Calculated properties

MgPdCuBi (space group F-43m, No. 216)
functional: DFT (r2SCAN)
volumetric mass density: 9.27 g/cc
decomposition energy ΔEd (compound minus competing phases): 244 meV atom⁻¹
cohesive energy of the solid: 3.12 eV atom⁻¹
D(EF): 0.306 per eV per atom

BiInSe2 (space group R-3m)
functional: DFT (r2SCAN)
volumetric mass density: 6.96 g/cc
decomposition energy ΔEd (compound minus competing phases): 107 meV atom⁻¹
cohesive energy of the solid: 2.86 eV atom⁻¹
D(EF): 0.01 per eV per atom

Lu3Mg2AlTi2O12 (space group I41/acd, No. 142)
functional: DFT (r2SCAN)
volumetric mass density: 6.43 g/cc
decomposition energy ΔEd (compound minus competing phases): 31 meV atom⁻¹
cohesive energy of the solid: 6.64 eV atom⁻¹

ordered Hf0.2Ti0.8N (space group I4/m, No. 87)
functional: DFT (r2SCAN)
volumetric mass density: 7.33 g/cc
decomposition energy ΔEd (compound minus competing phases): 25 meV atom⁻¹
cohesive energy of the solid: 6.82 eV atom⁻¹
D(EF): 0.43 per eV per atom